Calculated properties

With HSE06, we obtain for Mg on Al's site next to N on O's site in α-Al2O3 (R-3c) (charge -1, spin 1/2, about C1 symmetry, nucleus: Al with 5 O at 1.88 to 1.97 Å and 1 N at 1.96 Å, 1.96 Å from the atom with the most spin) a quadrupole coupling eQVzz/h of ²⁷Al of -5.03 MHz, a field-gradient asymmetry η of 0.45, a net spin on the atom (in its Voronoi cell) of 0.001 electrons, a net s spin on the atom (in its PAW sphere) of -0.002 electrons, a net p spin on the atom (in its PAW sphere) of -0.002 electrons and a net d spin on the atom (in its PAW sphere) of 0.001 electrons. Calculations on ruthenium incorporated on the aluminum sublattice (RuAl) in wurtzite AlN (No. 186) (charge 0, spin 1/2, about C1 symmetry, nucleus: Al with 4 N at 1.86 to 1.89 Å, 3.21 Å from the atom with the most spin) with HSE06 yield a quadrupole coupling eQVzz/h of ²⁷Al of -2.10 MHz, a field-gradient asymmetry η of 0.28, a net spin on the atom (in its Voronoi cell) of 0.014 electrons, a net s spin on the atom (in its PAW sphere) of 0.003 electrons, a net p spin on the atom (in its PAW sphere) of 0.003 electrons and a net d spin on the atom (in its PAW sphere) of 0.003 electrons.